| compound | space group | system | functional | remark | result |
|---|---|---|---|---|---|
| the reaction Co(CH2CHCH2)(CO)3* → Co(CH2CHCH2)(CO)2* + CO* on Si-terminated CoSi2(111) precovered with 6.1 I per nm² | - | 1.49 nm² cell | RPBE//rev-vdW-DF2 | the barrier may be far too high, as the path may not begin at the reactant's lowest pose; the layer rearranges into a higher form than its reference, and a lower one may exist; the search may have missed a lower arrangement of the layer; no saddle was found on the path | apparent barrier along the proposed path, referenced to the gas-phase reactant 2.10 eV |
| wurtzite AlN | P63mc | Hg on Al's site, charge +1, spin 1, about Cs symmetry, nucleus: Al with 4 N at 1.88 to 1.90 Å, 1.9 Å from the atom with the most spin, mean of 2 alike | DD-PBE0 on HSE06 geometries | the isotropic part lacks core polarization | ²⁷Al isotropic hyperfine coupling constant -9.88 MHz; b(²⁷Al) = (A$_∥$ − A$_{iso}$)/2 0.37 MHz |
| bilayer of GaSe-type Ga2SeTe (Se-Ga-Ga-Te from the bottom) on GaSe-type Ga2SeTe (Te-Ga-Ga-Se from the bottom) in AbbA AbbA stacking | - | atomic planes listed from the bottom, A/B/C for anions and a/b/c for cations | LDA | not checked against measurements | total energy minus that of the AbbA BccB stacking sequence 73.95 meV per unit cell; vdW gap d$_{vdW}$ (atomic plane to atomic plane) 3.849 Å |
| cubic diamond (C) | - | point defect $\mathrm{S_{C}}$, spin-polarized, total moment 0 μB at charge state 0 and 1 μB at charge state -1 | HISS | this method missed its lab check | acceptor level (0/-) above E$_v$ 5.83 eV; acceptor level (0/-) below E$_c$ 0.19 eV |
| Nb | Im$\bar{3}$m, cubic | random distribution of interstitial nitrogen, concentration of 6.0 per 100 host sites | r2SCAN on PBEsol geometries | - | N(E$_F$) 1.1 states/(eV atom) |
| V$_2$N | P$\bar{3}$1m, trigonal | K dissolved, Δμ$_i$ ≤ 0 and vacancy E$_f$ ≥ 0 as the only bounds on the rich limits, no limits from other compounds | RPBE on r2SCAN geometries | the same calculation in r2SCAN missed its lab check | equilibrium activation energy for diffusion by the V vacancy mechanism, relative to its most stable site (V-rich limit) 4.18 eV; equilibrium activation energy for diffusion by the V vacancy mechanism, relative to its most stable site (N-rich limit) 2.91 eV |
| Pd3Be | Cmcm | (110) top surface, current along [1-10], single crystal with fully diffuse surfaces | r2SCAN + a Boltzmann size-effect model | not checked against measurements; its bulk resistivity comes from a calculation that missed its lab check | resistivity of a 5 nm wide square wire at 295 K 31.1 μΩ cm; resistivity of a 10 nm wide square wire at 295 K 18.2 μΩ cm; resistivity of a 20 nm wide square wire at 295 K 11.6 μΩ cm |
| monoclinic (P21/c) Hf0.75Zr0.25O2 with Ga on 12.5% of the cation sites and compensating vacancies on 3.12% of the O sites | - | stress-free, one quasi-random Hf21Zr7Ga4O62 cell | r2SCAN+rVV10 | - | mean Ga charge state from Bader partitioning, positive for electron loss 2.01 e; mean Hf charge state from Bader partitioning, positive for electron loss 2.72 e; mean Zr charge state from Bader partitioning, positive for electron loss 2.68 e; mean O charge state from Bader partitioning, positive for electron loss -1.35 e |
| ZnInGaO$_4$ | R3m, rhombohedral | point defect $\mathrm{Ca_{Ga}}$, single-mode RTA at T = 300 K, ordered approximant, net defect charge -1 e, 1×10²⁶ defects/m³, e-ph scattering omitted | r2SCAN + T-matrix and Boltzmann transport | this method missed its lab check on dopants that give free carriers; the defect's scattering is probably a little low; the real, disordered material conducts heat much less well | phonon mean free path at 50% cumulative thermal conductivity 200 nm |
| alpha-Al$_2$O$_3$ | R$\bar{3}$c, rhombohedral | $\mathrm{F_{O}}$–$\mathrm{C_{Al}}$ complex, charge +1, spin 1/2, about C1 symmetry, nucleus: O with 1 C at 1.39 Å and 3 Al at 1.97 to 2.19 Å, 1.39 Å from the atom with the most spin | r2SCAN on HSE06 geometries | - | ¹⁷O quadrupolar coupling constant C$_Q$ -8.99 MHz; net unpaired spin inside the atomic Voronoi polyhedron 0.065 electrons |
| the aqueous cleavage of the In-P bond of InCl2(H2O)-PH2 (a cluster model of InP) by HF | - | 3 further explicit waters, etchant at 1 mol/L, a path on which the metal first binds the new group | LC-ωPBE-D3(BJ)/SMD//B3LYP-D4 | this method missed its lab check; no saddle was found, so a constrained structure stands in for it; includes the metal's uptake of water; the metal may hold too few waters | ΔG$_{TS2}$ relative to the free reactants (In-F bond forming, T = 25 °C) 35.4 kJ mol⁻¹ |
| hydroxylated m-HfO$_2$($\bar{1}$11) with 2.3 terminal and 2.3 bridging OH groups per nm² | - | band of the Hf-Cl stretch of Cl bonded to Hf (mixed with the skeletal bend at Hf bonded to two Cl and three O; 2 modes per cell) at the reacting site before the step (O)2HfCl2* + H2O → (O)2HfCl(OH)* + HCl (earlier: HfCl4 binds at O-H and loses Cl as HCl, then the grafted group loses Cl as HCl to another O-H), cell area 1.3 nm² | r2SCAN+rVV10 | less sure, as it couples to atoms that were held | participation of the named motion in the band 43 % |
| GaAlSb2 | P-4m2 | Bi on Al's site, an ordered alloy | DD-RSH-CAM | spin-orbit coupling matters here, and is left out | donor level (+/0) above E$_v$ 0.60 eV; donor level (+/0) below E$_c$ 0.56 eV |
| additional B atom in a-TiSi | - | in one cell, at the highest saddle of the easiest endless path, with nearby atoms Si 1.97, Si 1.98, Ti 2.14, Ti 2.15, Ti 2.45 Å away, without zero-point energy | RPBE on rescaled r2SCAN geometries | not checked against measurements; for H in metallic glasses such barriers are mostly above the measured ones; a learned potential made the glass | activation energy of permeation per atom, relative to α-rhombohedral B 1.11 eV; E$_a$,diff 1.80 eV |
| Se-doped InGaZnO$_4$ (R3m, 11.1% of Ga sites substituted, 1.4×10²¹ cm⁻³) | - | Ga and Zn on separate crystal planes, periodically arranged neutral dopants, cell fixed to the undoped r2SCAN one, site point group m, spin-orbit interaction omitted | TASK on r2SCAN geometries | not checked against measurements; another form is close in energy, and other methods may prefer it | ΔE$_{VBM}$ (doped − undoped, lowest sublevel, minority spin) -0.175 eV; minority-spin spectral weight of the lowest level of the split valence band edge 8 %; doping-induced shift of the second-lowest level of the split valence band edge (minority spin) -0.004 eV; minority-spin spectral weight carried by the second-lowest level arising from the splitting of the valence band maximum (VBM) 74 %; shift on doping of the third-lowest level into which the valence band edge splits, minority spin 0.056 eV; minority-spin spectral-weight fraction of the third-lowest VBM-derived level 11 % |
| NbSi$_2$ | P6$_2$22, hexagonal | $\mathrm{H_{i}}$ diffusion, without tunneling correction, parallel to [001] (fastest direction), H$_2$ pressure of 1 bar, dilute-solution approximation, ignoring compound precipitation | r2SCAN+rVV10 + harmonic transition-state theory on rescaled r2SCAN geometries and vibrations | not checked against measurements | log10 permeability in atoms/(m·s) at 100 °C 2.2; log10 permeability in atoms/(m·s) at 400 °C 9.9; log10 permeability in atoms/(m·s) at 800 °C 13.6 |